First-principles data

Crystal  Theory  Remark  Migration energy of the Nb–vacancy pair on Mo sites along [1$\bar{1}$0] [eV]  Migration energy of the Nb–vacancy pair on Mo sites along [11$\bar{1}$] [eV]
intergranular diffusion of niobium along the Σ3(112)[1$\bar{1}$0] symmetrical tilt boundary of bcc molybdenum  PBEsol  the same calculation in r2SCAN missed its lab check  1.43  1.29